DFT results

BaPd3Cu2(10-10) surface (space group P6/mmm, no. 191) by r2SCAN+rVV10 → specific surface energy 1.46 J/m2
LiGd5 (space group Pmma) by r2SCAN → shear modulus μ 15 GPa, tensile modulus 39 GPa
SrBiO2(NO3) (space group Cmcm) by HSE06 → calculated E_gap 3.41 eV
YTc2 (space group P63/mmc) by r2SCAN+rVV10 → density ρ 8.67 g cm⁻³, energy relative to the most stable decomposition products -137 meV/atom, crystal binding energy relative to isolated atoms 6.04 eV per atom, total density of states (TDOS) at EF 1.13 per eV per atom
MgTi4N5 (space group Immm, no. 71) by r2SCAN → H adsorption energy (r2SCAN) 0.25 eV, N adsorption energy (r2SCAN) 0.70 eV, r2SCAN adsorption energy of H relative to that of N -0.45 eV
CuGaTeSe (space group I212121) by r2SCAN+rVV10 → heat of formation -0.42 eV per atom
GaAlSb2 (space group I-42d, no. 122) by HSE06 → calculated E_gap 1.43 eV
Ti6Pd7Al16 (space group Fm-3m, no. 225) by r2SCAN → shear modulus μ 76 GPa, tensile modulus 192 GPa
TiRh2Be (space group Fm-3m), (210) surface by r2SCAN → specific surface energy 2.70 J/m2
Hf3AlB8 (space group P6/mmm, no. 191) by r2SCAN → density ρ 9.39 g cm⁻³, energy relative to the most stable decomposition products 50 meV/atom, crystal binding energy relative to isolated atoms 6.79 eV per atom, total density of states (TDOS) at EF 0.13 per eV per atom
LaNi2Rh3 (space group Cmmm, no. 65) by r2SCAN (remark: the magnetic order is undecided) → magnetization M 0.00 μB per atom
Fe4CoSi(102) surface (space group P4/mmm, no. 123) by r2SCAN → specific surface energy 2.40 J/m2